compound, symmetry, theory, per-atom electron population of the occupied Te(5p) states, DOS-weighted average of E − EF over occupied Te 5p states [eV]
OTeV, "Pmmn, orthorhombic", r²SCAN+rVV10, 4.3, -2.98